First-principles data

Crystal	Symmetry	Case	Method	Remark	Result	experimental value
B13Si2	R-3m	-	PBE	-	volumetric mass density 2.408 g/cm3; mean NN distance 1.794 Å; unit-cell edge length a 6.231 Å; cell parameter along the c axis 12.10 Å; average distance from the Si site to its 4 nearest neighbors 1.970 Å	-
Ti2NbC2N	I4mm	-	PBEsol	-	volumetric mass density 6.194 g/cm3; mean NN distance 2.116 Å; unit-cell edge length a 3.062 Å; cell parameter along the c axis 12.96 Å; average distance from the Nb site to its 6 nearest neighbors 2.174 Å	-
NaAu3O2	P-3m1	-	PBE	-	volumetric mass density 8.059 g/cm3; mean NN distance 2.310 Å; unit-cell edge length a 6.083 Å; cell parameter along the c axis 4.153 Å; average distance from the Na site to its 18 nearest neighbors 3.676 Å	-
TaW2MoS8	P3m1	-	PBE+D3(BJ)	-	volumetric mass density 7.044 g/cm3; mean NN distance 2.420 Å; unit-cell edge length a 3.190 Å; cell parameter along the c axis 24.10 Å; average distance from the Ta site to its 6 nearest neighbors 2.444 Å	-
HgCuTa2O6	R32	-	PBEsol	-	volumetric mass density 10.12 g/cm3; mean NN distance 2.054 Å; unit-cell edge length a 5.368 Å; cell parameter along the c axis 14.24 Å; average distance from the Hg site to its 3 nearest neighbors 2.501 Å	-
IrCo	C2/m	-	PBE	-	volumetric mass density 16.28 g/cm3; mean NN distance 2.594 Å; unit-cell edge length a 9.567 Å; lattice parameter b 2.686 Å; cell parameter along the c axis 4.497 Å; β (conventional cell) 117.5 deg	-
NaAgClI	P4/mmm	-	PBEsol	-	volumetric mass density 4.736 g/cm3; mean NN distance 2.891 Å; unit-cell edge length a 4.088 Å; cell parameter along the c axis 6.151 Å; average distance from the Ag site to its 6 nearest neighbors 2.952 Å	-
NaS	P63/mmc	-	PBE	-	volumetric mass density 1.625 g/cm3; mean NN distance 2.777 Å; unit-cell edge length a 4.837 Å; cell parameter along the c axis 5.553 Å; shortest interatomic distance involving Na 2.777 Å	NaS (α, Na2O2 type, P-62m): density 2.01 g/cm³
GeZrO4	Pmmn	-	LDA	-	volumetric mass density 6.174 g/cm3; mean NN distance 1.937 Å; unit-cell edge length a 3.371 Å; lattice parameter b 3.438 Å; cell parameter along the c axis 10.58 Å; average distance from the Ge site to its 8 nearest neighbors 2.155 Å	-
Hf2CrN3	I4/mmm	-	PBE	-	volumetric mass density 11.32 g/cm3; mean NN distance 2.133 Å; unit-cell edge length a 3.158 Å; cell parameter along the c axis 13.27 Å; average distance from the Cr site to its 6 nearest neighbors 2.218 Å	-
MnPdNi6	P4/mmm	-	r2SCAN	-	volumetric mass density 9.254 g/cm3; mean NN distance 2.518 Å; unit-cell edge length a 3.577 Å; cell parameter along the c axis 7.202 Å; average distance from the Mn site to its 12 nearest neighbors 2.519 Å	-
AsPF10	P-1	-	PBE+D3(BJ)	-	volumetric mass density 3.049 g/cm3; mean NN distance 1.688 Å; unit-cell edge length a 5.262 Å; lattice parameter b 5.376 Å; cell parameter along the c axis 7.022 Å; average distance from the As site to its 6 nearest neighbors 1.805 Å	-
rutile WO2	P42/mnm	-	PBEsol	-	volumetric mass density 10.91 g/cm3; mean NN distance 1.964 Å; unit-cell edge length a 4.954 Å; cell parameter along the c axis 2.677 Å; average distance from the W site to its 6 nearest neighbors 2.014 Å	WO2 (monoclinic, P21/c): density 10.82 g/cm³ (X-ray density)
TaIrO4	P21/c	-	PBEsol	-	volumetric mass density 10.71 g/cm3; mean NN distance 1.984 Å; unit-cell edge length a 5.624 Å; lattice parameter b 4.840 Å; cell parameter along the c axis 5.579 Å; β (conventional cell) 116.7 deg	-
Co2NBr	P3m1	-	PBE	doubtful	volumetric mass density 6.050 g/cm3; mean NN distance 1.991 Å; unit-cell edge length a 3.252 Å; cell parameter along the c axis 6.347 Å; average distance from the Br site to its 4 nearest neighbors 2.587 Å	-
ZnHfO3	R3c	-	PBE	-	volumetric mass density 8.176 g/cm3; mean NN distance 2.018 Å; unit-cell edge length a 5.329 Å; cell parameter along the c axis 14.46 Å; average distance from the Hf site to its 6 nearest neighbors 2.098 Å	-
Li2Ca4AgCd	R-3m	-	PBEsol	-	volumetric mass density 3.046 g/cm3; mean NN distance 3.228 Å; unit-cell edge length a 5.343 Å; cell parameter along the c axis 26.09 Å; average distance from the Ag site to its 8 nearest neighbors 3.237 Å	-
Sc3AlGaN5	Cm	-	PBEsol	-	volumetric mass density 4.845 g/cm3; mean NN distance 2.123 Å; unit-cell edge length a 10.23 Å; lattice parameter b 3.091 Å; cell parameter along the c axis 7.514 Å; β (conventional cell) 119.5 deg	-
CuZn5O6	Cm	-	PBE	-	volumetric mass density 5.455 g/cm3; mean NN distance 1.990 Å; unit-cell edge length a 12.05 Å; lattice parameter b 3.282 Å; cell parameter along the c axis 7.752 Å; β (conventional cell) 104.9 deg	-
ordered PbS0.5Se0.5	P4/mmm	-	PBEsol	-	volumetric mass density 8.053 g/cm3; mean NN distance 3.003 Å; unit-cell edge length a 4.247 Å; cell parameter along the c axis 6.008 Å; average distance from the Pb site to its 6 nearest neighbors 3.003 Å	-
Cs2TlMnH6	Fm-3m	-	PBEsol	-	volumetric mass density 5.379 g/cm3; mean NN distance 2.092 Å; unit-cell edge length a 8.688 Å; mean radius of the first coordination shell around the hydrogen site 1.728 Å	-
CoPd3Si4	Pm	-	PBEsol	-	volumetric mass density 7.425 g/cm3; mean NN distance 2.353 Å; unit-cell edge length a 5.469 Å; lattice parameter b 3.342 Å; cell parameter along the c axis 6.003 Å; β (conventional cell) 90.32 deg	-
L12 Fe3Ga	-	uniaxially strained by -1.5% along [001]	PBEsol	-	volumetric mass density 8.433 g/cm3; mean NN distance 2.538 Å; shortest bond length from Ga to its first coordination sphere 2.538 Å; longest Ga–neighbour distance in the first coordination sphere 2.565 Å; average Poisson strain 0.693 %	-
GeTe2	P3221	-	LDA	-	volumetric mass density 6.075 g/cm3; mean NN distance 2.631 Å; unit-cell edge length a 6.302 Å; cell parameter along the c axis 7.816 Å; average distance from the Te site to its 2 nearest neighbors 2.635 Å	-
Pd2Ni2PtSi3	Pm	-	PBE	-	volumetric mass density 9.053 g/cm3; mean NN distance 2.348 Å; unit-cell edge length a 5.678 Å; lattice parameter b 2.953 Å; cell parameter along the c axis 6.671 Å; β (conventional cell) 91.89 deg	-
ScTaAl2	Pmn21	-	PBEsol	-	volumetric mass density 6.333 g/cm3; mean NN distance 2.635 Å; unit-cell edge length a 3.777 Å; lattice parameter b 7.423 Å; cell parameter along the c axis 5.235 Å; average distance from the Al site to its 9 nearest neighbors 2.763 Å	-
MgCuPBr	R3m	-	PBE+D3(BJ)	-	volumetric mass density 4.131 g/cm3; mean NN distance 2.445 Å; unit-cell edge length a 3.702 Å; cell parameter along the c axis 20.20 Å; average distance from the Br site to its 3 nearest neighbors 2.664 Å	-
ordered In0.5Ga0.5As	P3m1	-	PBE	-	volumetric mass density 5.195 g/cm3; mean NN distance 2.553 Å; unit-cell edge length a 4.210 Å; cell parameter along the c axis 20.89 Å; average distance from the As site to its 4 nearest neighbors 2.591 Å	-
VO2	Fm-3m	-	PBE	-	volumetric mass density 5.096 g/cm3; mean NN distance 2.063 Å; unit-cell edge length a 4.764 Å; shortest interatomic distance involving V 2.063 Å	VO2 (P21/c): density 4.65 g/cm³ (specific gravity)
PaIr3	Pm-3m	(001) biaxial strain, ε = -1.2%	r2SCAN	-	volumetric mass density 20.27 g/cm3; mean NN distance 2.839 Å; shortest bond length from Pa to its first coordination sphere 2.839 Å; longest Pa–neighbour distance in the first coordination sphere 2.871 Å; perpendicular strain ε_⊥ along the (001) normal 1.050 %	-
TiYAl2O6	P4/mmm	-	PBE	-	volumetric mass density 4.811 g/cm3; mean NN distance 1.986 Å; unit-cell edge length a 5.193 Å; cell parameter along the c axis 3.670 Å; average distance from the Ti site to its 12 nearest neighbors 2.586 Å	-
YInGa2O6	R3	-	PBEsol	-	volumetric mass density 6.301 g/cm3; mean NN distance 2.038 Å; unit-cell edge length a 5.347 Å; cell parameter along the c axis 14.03 Å; average distance from the Y site to its 6 nearest neighbors 2.264 Å	-